First-principles data

r2SCAN+SOC run on MgPtPd4 (010) in No. 65, 5.8 Å film finished: work function φ = 4.99 eV
hybrid DFT (HSE06) run on Na2GeS3 in No. 14, point defect As_S (5-fold site), 1 in 12 finished: substitutional energy = 2.48 eV
DFT (r2SCAN) run on Au3In (001) in No. 59, 5.1 Å film finished: average nearest-neighbor distance ⟨d_NN⟩ = 2.796 angstrom, film thickness measured between the outermost atomic centers = 2.817 angstrom, minimum interatomic distance = 2.789 angstrom
r2SCAN+rVV10 run on GeF2 in No. 19, point defect Bi_Ge, 1 in 8 finished: substitutional energy = 0.81 eV
rVV10 run on HfPt4Se10 in No. 164 finished: density of electronic states g(E) within roughly 0.4 eV on either side of the Fermi level = 0.257 states/eV per atom
r2SCAN+D3(BJ) run on TaWS3Se in No. 6, point defect v_S^0 (site 2 of 6), 24-atom cell, from the pure elements finished: defect formation enthalpy ΔH_f = 3.23 eV
DFT (PBEsol) run on Ta3TiCo12 in Immm finished: mean nearest-neighbour (NN) distance of tantalum for a coordination number of 12 = 2.550 angstrom
DFT (PBEsol) run on Na3Ca3InP4 in No. 186, point defect Li_Na, 1 in 12 finished: substitutional energy = -0.21 eV
DFT (PBEsol) run on La2Sc2Bi2P in No. 139, point defect v_La^0, 35-atom cell finished: density of electronic states g(E) within roughly 0.4 eV on either side of the Fermi level = 0.800 states/eV per atom
hybrid DFT (HSE06) run on Y2MnSe4 in No. 227 finished: calculated widest gap in the density of states around E_F = 1.618 eV, calculated electronic gap between occupied and empty levels = 1.618 eV, largest on-site spin moment = 4.576 Bohr magnetons
MS2 run on orthorhombic MgGeN2 in No. 33, point defect Be_Ge, 1 in 8 finished: M_tot per cell = 2 Bohr magnetons, largest on-site spin moment = 0.335 Bohr magnetons
hybrid DFT (HSE06) run on ordered YTa0.5Nb0.5O4 in No. 1, point defect N_O (site 3 of 8), 1 in 24 (remark: doubtful) finished: calculated widest gap in the density of states around E_F = 2.368 eV
DFT (PBEsol) run on RbKSe5 in No. 8 finished: mean atomic volume = 28.8 Å3/atom
DFT (r2SCAN) run on Cu2Al in P-3m1, (10-10) surface, 7.1 Å film (remark: doubtful: the cells may differ in a second way, such as a distortion that only some of them made, so their differences needn't come from the stated change) finished: surface formation energy = 1.55 J m⁻²
HSEsol run on Ca4Sn2N (001) in No. 141, 14.3 Å film finished: work function φ = 3.99 eV
HSE12s run on Y2Rh5P2 in No. 123, point defect v_P^0, 36-atom cell finished: density of electronic states g(E) within roughly 0.4 eV on either side of the Fermi level = 0.447 states/eV per atom